formula & case & theory & result \\
\hline
gaseous RhH(PF3)4⁺ & doublet, cation of: hydridotetrakis(trifluorophosphine)rhodium & ωB97X-D3(BJ) & Hirshfeld charge on the Rh atom 0.11 e; Hirshfeld charge on the H atom -0.04 e; least positive Hirshfeld charge on one trifluorophosphine ligand 0.21 e; most positive Hirshfeld charge on one trifluorophosphine ligand 0.24 e; Hirshfeld spin population on the Rh atom 0.64; Hirshfeld spin population on the H atom 0.01 \\
gaseous RhH(PF3)2⁻ & doublet, anion of: hydridobis(trifluorophosphine)rhodium & ωB97X-D3(BJ) & Hirshfeld charge on the Rh atom -0.15 e; Hirshfeld charge on the H atom -0.16 e; Hirshfeld charge on each trifluorophosphine ligand -0.34 e; Hirshfeld spin population on the Rh atom 0.63; Hirshfeld spin population on the H atom 0.11; Hirshfeld spin population on each trifluorophosphine ligand 0.13 \\
gaseous RhF(OH)⁺ & triplet, cation of: fluoro(hydroxo)rhodium & ωB97X-D3(BJ) & Hirshfeld charge on the Rh atom 1.09 e; Hirshfeld charge on the F atom -0.15 e; Hirshfeld charge on the hydroxo ligand 0.06 e; Hirshfeld spin population on the Rh atom 1.28; Hirshfeld spin population on the F atom 0.26; Hirshfeld spin population on the hydroxo ligand 0.46 \\
gaseous RhH(CO)2 & name: dicarbonylhydridorhodium & ωB97X-D3(BJ) & Hirshfeld charge on the Rh atom 0.12 e; Hirshfeld charge on the H atom -0.04 e; Hirshfeld charge on each carbonyl ligand -0.04 e \\